First-principles data

Compound  Symmetry  System  Functional  Remark  Result
hydroxylated (0001) surface of wurtzite ZnO with 5.6 bridging OH groups per nm²  -  surface Zn atom (bonded to 4 O, and to Cl of the adsorbate; 1.2 Å below the adsorbate-free surface's top heavy atom; one of 2 alike) beside reacted Cl2 (split into Cl (on Zn) and Cl (on O and Zn)), adsorption density 0.92 nm⁻²  r²SCAN ΔSCF on r²SCAN+rVV10 geometries  its lab check passed, but had no case like this; the slab has an unscreened polarization field; other products may be lower  final-state (screening) part of the Zn 2p3/2 shift (relative to the substrate's own line) 0.26 eV
the reaction AlF* → Al* + F* on Al-terminated Ni2Al3(10-11)  -  -  rev-vdW-DF2  this method puts whole depositions too far uphill  reaction energy (each species adsorbed separately) -0.22 eV
sinoite (disilicon dinitride oxide)  -  Bi at the Si position, spin-polarized, total moment 0 μB at charge state +1 and 1 μB at charge state 0  HISS  such barriers missed their lab check, and real ones can be far lower  Marcus capture barrier (electron capture at charge +1) 2.33 eV; classical capture barrier from the configuration-coordinate curves (hole capture at charge 0) 0.30 eV; Marcus capture barrier (hole capture at charge 0) 0.23 eV
low-cristobalite SiO2(101) (single-silanol coverage: 4.9 nm⁻²)  -  band of the antisymmetric C-H stretch of CH3 bonded to N (the 2nd highest in wavenumber of 3 such; 3 modes per cell) at the reacting site after the step Hf-O-H* + SiH(NMe2)3 → Hf-O-SiH(NMe2)2* + HNMe2 (earlier: HfCl4 binds at O-H and loses Cl as HCl, then H2O replaces the grafted group's Cl with OH, releasing HCl (three times)), 1.6 nm² supercell  r²SCAN+rVV10  such values missed their lab check in r2SCAN+rVV10; the product may have lower forms  harmonic wavenumber (intensity-weighted mean) 3053 cm-1; anharmonic wavenumber (Morse estimate) 2922 cm-1; harmonic wavenumber with D in place of H 2261 cm-1
cubic zinc sulfide  -  Ag at the Zn position adjacent to Al at the Zn position, charge 0, atom: S with 1 Al at 2.23 Å, 2 Zn at 2.34 Å and 1 Ag at 2.51 Å, 2.2 Å from the defect  r2SCAN meta-GGA  -  Bader charge of S (ground state) -1.17 e; change in the Bader charge of S (from the perfect crystal) -0.23 e
As2Se3 (arsenic triselenide)  C2/m, monoclinic  Ta in an interstitial position, best-case growth conditions for incorporation, μ_Ta = -2.43 eV with the elemental standard state as zero  r²SCAN+rVV10 with HSE06 band edges  a lower state may be missing; not checked against measurements  formation energy with Fermi level at valence band top (charge +4) 0.42 eV
aqueous-phase reaction of two molecules of HF with the low-k SiCOH model cluster Si(OSiH3)(CH3)2–OSiH3 that breaks the Si–O bond  -  reactants plus 3 explicit H2O, preformed etchant complex conc. 1 M, direct non-adduct route  LC-ωPBE-D3(BJ)/SMD//B3LYP-D4  this method missed its lab check  Gibbs energy of the reactant complex relative to the separated reactants (25 °C) 31.8 kJ/mol; Gibbs energy of the transition state relative to the separated reactants (Si-F forms, Si-O breaks and 5 H transfers, 25 °C) 80.9 kJ/mol; Gibbs energy of the product complex relative to the separated reactants (25 °C) 28.3 kJ/mol
ZrSiO4  I41/amd  Y on Zr's site next to a vacancy of O, charge 0, spin 1/2, about Cs symmetry, nucleus: Zr with 7 O at 2.08 to 2.25 Å, 3.14 Å from the atom with the most spin  DD-PBE0 on HSE06 geometries  this charge is never the stable one; the isotropic part lacks core polarization  axial ⁹¹Zr hyperfine coupling b (A∥ = a + 2b) -2.70 MHz
the aqueous cleavage of the Si-N bond of Si(NHSiH3)(NH2)2-NHSiH3 (a cluster model of silicon nitride) by two HF  -  3 further explicit waters, etchant at 1 mol/L, its parts already together, associative path  r²SCAN-D4/SMD//B3LYP-D4  this method missed its lab check  Gibbs energy of the third intermediate relative to the separated reactants (adduct, 25 °C) -99.5 kJ/mol; Gibbs energy of the fourth transition state relative to the separated reactants (H transfer, 25 °C) -70.3 kJ/mol; Gibbs energy of the fourth intermediate relative to the separated reactants (adduct, 25 °C) -66.9 kJ/mol; Gibbs energy of the fifth transition state relative to the separated reactants (H transfer, 25 °C) -68.0 kJ/mol; Gibbs energy of the fifth intermediate relative to the separated reactants (adduct, 25 °C) -66.3 kJ/mol; Gibbs energy of the sixth transition state relative to the separated reactants (Si-N breaks, 25 °C) -53.7 kJ/mol
surface step HCOOH* → HCO* + OH* on Rh (211) precovered by 1.7 (EtCp) per nm²  -  1.78 nm² surface supercell  harmonic transition-state theory on r²SCAN+rVV10//rev-vdW-DF2  the same calculation in rev-vdW-DF2 missed its lab check on clean surfaces' barriers; any barrier to entering the layer is left out; the slab's lower magnetic state isn't used  log10 of the reaction probability per collision from the gas (300 °C, if the layer doesn't block it) 0.0
bare Al(111) surface  -  ordered monolayer of the carboxylic acid C5H10O2 (R-COOH → RCOO* + ½ H2, R = butyl), surface density 3.63 molecules per nm², 1 in each cell  rev-vdW-DF2  this kind of calculation missed its lab check; such tilts were far too large  tilt of the tails from the surface normal 73 degrees
isolated Ni adatom on Co(0001) under 1.5% biaxial compressive strain  -  -  transition-state theory on RPBE  not checked against measurements; only a scale, as the barrier is under 3 kT  rate per path of hopping in the easiest direction (250 °C) 1.4e+11 s⁻¹; rate per path of hopping in the easiest direction (400 °C) 2.6e+11 s⁻¹
orthorhombic Hf0.5Zr0.5O2(100) on amorphous SiO2  -  Hf atom (bonded to 5 O at 1.94 to 2.16 Å; 2.3 Å from the defect's centre; 1.0 Å into the orthorhombic Hf0.5Zr0.5O2 from the interface) at an O vacancy (charge +2; 0.6 Å into the amorphous SiO2 from the interface) in a stack  HSE06 hybrid DFT  one small model of the interface; the alloy is an ordered stand-in; includes a wider rearrangement of the stack; atoms move off their sites  intrinsic-atomic-orbital (IAO) charge of Hf (ground state) 1.60 e
one Re atom on suspended single-layer 1H-WS2 with two adjacent S2 double vacancies, each an empty column  -  -  rev-vdW-DF2 on r²SCAN+rVV10 geometries  the same calculation in r2SCAN+rVV10 missed its lab check; at its deepest site the atom has taken the place of one W, which it pushed off  binding energy (at its deepest site, against the free atom, positive if bound) 5.36 eV; energy relative to an adatom on the pristine sheet (at its deepest site) -4.01 eV
clean Pt(111) surface  -  Co atom (in C12H9Co2O6; bonded to 4 C; one of 2 alike) of reacted dicobalt hexacarbonyl tert-butylacetylene (split into C12H9Co2O6 (on Pt) and H (on Pt)), adsorption density 0.94 nm⁻²  r²SCAN ΔSCF on r²SCAN+rVV10 geometries  not checked against measurements; other products may be lower; less sure for a transition metal in a compound  core-level Co 2p3/2 binding-energy shift (relative to Co bonded to 5 C and Co in gaseous CCTBA, after adding the adsorbate-free surface's work function) -1.98 eV; initial-state part of the Co 2p3/2 shift (relative to Co bonded to 5 C and Co in gaseous CCTBA, after adding the adsorbate-free surface's work function) 0.24 eV; final-state (screening) part of the Co 2p3/2 shift (relative to Co bonded to 5 C and Co in gaseous CCTBA, after adding the adsorbate-free surface's work function) -2.22 eV
amorphous InGaZnO_x (In/Ga/Zn molar ratio 3/1/2)  -  O atom (neighbours Zn at 2.04 Å (which has 4 O), In at 2.07 Å (6 O), In at 2.24 Å (5 O), In at 2.29 Å (5 O); 2.71 Å from the defect) at an O vacancy (charge 0; the missing O was bonded to 3 In; nearest metals In at 1.3 Å, In at 1.9 Å, In at 2.6 Å, In at 3.6 Å and Zn at 3.8 Å), broadening width 1 eV, energies corrected to reproduce the experimental peak in ZnO  r²SCAN with a full core hole  not checked against measurements; a learned potential made the glass  peak cross-section of the O K-edge absorption (1st of 3 peaks) 0.82 Mb; peak cross-section of the O K-edge absorption (2nd of 3 peaks) 0.88 Mb; peak cross-section of the O K-edge absorption (3rd of 3 peaks) 0.46 Mb
hydroxyl-covered (0001) face of alpha-Al2O3 bearing 15.3 bridged OH groups per square nanometre  -  Ta atom (in Cl3Ta; bonded to 3 Cl, and to 3 O of the surface) of the adsorbed product of the step O-H* + O-TaCl4* → (O)2TaCl3* + HCl (earlier: TaCl5 binds at O-H and loses Cl as HCl), adsorption density 0.73 nm⁻²  r²SCAN+rVV10  the product may have lower forms  shortest bond length Ta-Cl 2.30 Å; longest bond length Ta-Cl 2.41 Å; shortest bond length Ta-O (to the surface) 1.88 Å; longest bond length Ta-O (to the surface) 2.21 Å; height above the adsorbate-free surface's top heavy atom 1.4 Å
gaseous Cr(CO)5  -  name: pentacarbonylchromium  binary-encounter-Bethe (BEB) theory on Hartree-Fock orbitals with an ωB97M-V threshold  not checked against measurements; its ionization threshold is unsure  total electron-impact ionization cross section at 8 eV 0.0119 Å²; total electron-impact ionization cross section at 10 eV 0.502 Å²; total electron-impact ionization cross section at 12 eV 1.07 Å²; total electron-impact ionization cross section at 15 eV 1.79 Å²; total electron-impact ionization cross section at 20 eV 3.76 Å²
bixbyite In2O3  Ia-3  Ga on In's site next to a vacancy of In, in its lowest form at each charge  r2SCAN meta-GGA  not checked against measurements  relaxation volume (charge -3, Fermi level at the valence band top) 0.2 Å³; relaxation volume (charge -3, Fermi level at the conduction band bottom) -16.1 Å³; slope of the formation energy with tensile biaxial strain in the (001) plane (charge -3, Fermi level at the valence band top, minimum over orientations) -17 meV/%; slope of the formation energy with tensile biaxial strain in the (001) plane (charge -3, Fermi level at the valence band top, maximum over orientations) 8 meV/%; slope of the formation energy with tensile strain under uniaxial stress along [110] (charge -3, Fermi level at the valence band top, minimum over orientations) -45 meV/%; slope of the formation energy with tensile strain under uniaxial stress along [110] (charge -3, Fermi level at the valence band top, maximum over orientations) 33 meV/%
β-phase Si3N4(0001) with surface group densities of 6.0 nm⁻² (NH2) and 6.0 nm⁻² (NH)  -  reaction N-SiH2Cl* + H → N-SiH2* + HCl (ligand's removal by a hydrogen atom; following N-H* + SiH2Cl2 → N-SiH2Cl* + HCl; the grafted Si is bonded to one NH of the surface), surface cell area 1.50 nm²  RPBE//r²SCAN+rVV10  not checked against measurements  adsorption energy before reaction (negative if bound) 0.11 eV; reaction energy (from the separated reactants to the separated products) 0.06 eV; reaction energy (from the separated reactants to the adsorbed products, before desorption) 0.11 eV; desorption energy of the gaseous product -0.04 eV
amorphous In-Ga-O with In:Ga = 1:1  -  O atom (neighbours Ga at 1.86 Å (which has 4 O), In at 2.12 Å (5 O), In at 2.14 Å (5 O); 2.19 Å from the defect) at an O vacancy (charge +2; the missing O was bonded to 1 In and 2 Ga; nearest metals Ga at 1.8 Å, Ga at 2.3 Å, In at 2.5 Å, In at 3.1 Å and In at 3.4 Å)  r2SCAN meta-GGA  not checked against measurements; a learned potential made the glass; without the cell's charged background, about 0.2 eV higher per unit of positive charge; with the core hole its sign may differ  initial-state O 1s binding-energy shift (relative to its element's mean in the defect-free film) 0.52 eV; initial-state O 1s binding-energy shift (relative to the same atom without the defect) 0.77 eV
reaction Ni(CH2CHCH2)Cp(g) + 5 AlH3(N(CH3)3)(g) → NiAl3(s) + AlH2(CH2CHCH2)(g) + AlCp(g) + 5 N(CH3)3(g) + 13/2 H2(g)  -  -  RPBE//rev-vdW-DF2  this method missed its lab check, putting depositions too far uphill  electronic reaction energy -1.67 eV; reaction free energy with each gas at 1 bar (200 °C) -6.46 eV; reaction free energy with each gas at 1 bar (300 °C) -7.39 eV; reaction free energy with each gas at 1 bar (400 °C) -8.31 eV
reaction TiCpCl3(g) + 7/2 SiH3N(CH3)2(g) → TiSi2(s) + 7/2 CH3NCH2(g) + 3/2 SiCl2(g) + 5/2 C2H2(g) + 7 H2(g)  -  -  CCSD(T) with measured sublimation enthalpies and rev-vdW-DF2's formation energy of the solid  -  reaction enthalpy at 298 K 11.63 eV
substrate-free (10-10) slab of 4 cation planes cut from hexagonal La2O3 (space group P-3m1)  -  indexing cell 3.9 × 3.9 × 6.1 Å, surface cell 2×1, HF coverage per face: 2 per 48 Å²  HSE06 on r²SCAN+rVV10 geometries  this method missed its lab check; sensitive to the arrangement of H; the k-mesh can miss a band edge  ionisation energy (from the bulk band edge, mean of both faces) 6.66 eV